Formula, Space group, System, Functional, Remark, Result
Ir5 Mo1, Cmmm, external pressure of 4 GPa, PET-OMat-S (machine-learned potential), -, lowest optical phonon at the zone centre (negative if imaginary) 103.3 cm⁻¹
Cs1 S1 Sb1 Te1, R3m, -, DFT (PBEsol), -, lowest optical phonon at the zone centre (negative if imaginary) 41.94 cm⁻¹; mean electronic relative permittivity 11.01; long-wavelength refractive index (mean over directions) 3.318
Mg2 S3 Sr1, P-3m1, -, DFT (PBEsol), -, lowest optical phonon at the zone centre (negative if imaginary) 105.9 cm⁻¹; mean electronic relative permittivity 5.503; long-wavelength refractive index (mean over directions) 2.346; birefringence (extraordinary less ordinary index) 0.024
Al3 Ga3 In1 P4 Sb3, Cm, "(001) biaxial strain, ε = -3%", hybrid DFT (HSE06), -, lowest optical phonon at the zone centre (negative if imaginary) 37.31 cm⁻¹
In2 Mo1 Ti3, P4/mmm, -, PET-MAD-S 1.6 (machine-learned potential), -, lowest optical phonon at the zone centre (negative if imaginary) 72.56 cm⁻¹
Br4 Cs4 Fr1 H1, I4/m, "ε_[100] = -1.5%, uniaxial", PET-MAD-S 1.6 (machine-learned potential), -, lowest optical phonon at the zone centre (negative if imaginary) -37.85 cm⁻¹
Cd1 Mg2 O3, P-3m1, external pressure of 2 GPa, DFT (r2SCAN), -, lowest optical phonon at the zone centre (negative if imaginary) 136.3 cm⁻¹; mean lattice thermal conductivity at 300 K 11.83 W/(m K); lattice thermal conductivity across the c axis at 300 K 13.01 W/(m K); mean lattice thermal conductivity at 300 K with a single isotope of each element 12.26 W/(m K)
Mn4 Pd3 Pt1, P4/mmm, -, DFT (r2SCAN), not the ground state, lowest optical phonon at the zone centre (negative if imaginary) 65.43 cm⁻¹